## WS$_2$ (space group #194), 2H polytype, in shear on (0001) along [1-100], other stresses relaxed
r²SCAN+rVV10 results
stiffness of the softest long-wavelength acoustic wave (at 5.2% shear strain): 0.8 GPa

## HfSi2 (space group Cmcm), C49 structure, axes c < a < b, in tension along [001], other stresses relaxed
r2SCAN results
stiffness of the softest long-wavelength acoustic wave (at 10% tensile strain): 49.5 GPa